La2Ni4P3Zn [P-4m2]; r²SCAN; calculated band gap: 0.00 eV